At the r2SCAN meta-GGA level, WLiO3 (space group P-1, No. 2) shows a net magnetic moment of 0.0 μB/atom.
According to r2SCAN meta-GGA, Zr24Li11N36 (space group Pmmm, No. 47) has a density of 5.45 g/cm³, a cohesive energy of 6.27 eV/atom and a states at Fermi level of 0.113 per eV per atom.
At the r²SCAN+D4 level, Ta2Se (space group P4/nmm, No. 129) shows an elongation of the equilibrium shape of 1, a flatness of the equilibrium shape of 7.16, a share of the equilibrium shape on its main form of face of 78 %, a mean surface energy of the equilibrium shape of 0.50 J/m², a formation energy of a 5 nm particle of -0.399 eV per atom and a sphericity of the equilibrium shape of 0.53.
At the r2SCAN meta-GGA level, NbGe2 (space group P6222) shows a formation energy of -0.3 eV/atom. As measured, it has a formation enthalpy of -87.1 kJ/mol (hexagonal, 298 K, derived from disproportionation temperature and thermodynamic data).
According to r²SCAN+U, Mo2Al3Y3O12 (space group Ia-3d, No. 230) has a volume of 12 Å³/atom.
According to HSE06 hybrid DFT, Bi2Hf46O96 (space group Imm2, No. 44) has a computed band gap of 4.1 eV.
At the r2SCAN meta-GGA level, the (311) surface of sulvanite-type TaCu3Te4 (remark: may be polar) shows a surface energy of 0.6 J/m2.
At the r2SCAN meta-GGA level, Co2YB2 (space group I4/mmm, No. 139) shows a formation energy of -0.5 eV/atom.